Computed values

[RPA@r2SCAN] Be4Se3S [Amm2]: formation energy = -1.05 eV atom⁻¹